Calculated properties

At the r²SCAN+U+rVV10 level, Cs3CoO3 (Cmcm, orthorhombic) shows a hull distance of 0.0 meV/atom and a crystal density of 4.90 g/cc.
According to r²SCAN+rVV10, Zn2SnSb2 (I4cm, tetragonal) has a cell volume per atom of 25.0 Å^3/atom.
According to r²SCAN+U, CaFe5O7 (P21/m, monoclinic) has a calculated smallest valence-to-conduction band separation at the same k-point of 0.68 eV.
According to r²SCAN, CaLaPt10 (Pmmm) has an imaginary dielectric function ε_2 (interband only) at 0.5 eV of 83, an imaginary dielectric function ε_2 (interband only) at 0.75 eV of 47, an imaginary dielectric function ε_2 (interband only) at 1 eV of 52, an imaginary dielectric function ε_2 (interband only) at 1.25 eV of 39, an imaginary dielectric function ε_2 (interband only) at 1.5 eV of 30 and an imaginary dielectric function ε_2 (interband only) at 2 eV of 22.